zinc-blende aluminum monophosphide in F-43m, cubic | r2SCAN meta-GGA | formation energy -0.7 eV/atom; vs experiment: formation enthalpy -39.8 kcal/mol (298 K)
PbTiSr2O6 in Amm2, orthorhombic | GGA-PBEsol (remark: doubtful: it includes the strain energy of another functional's geometry) | formation energy -2.4 eV/atom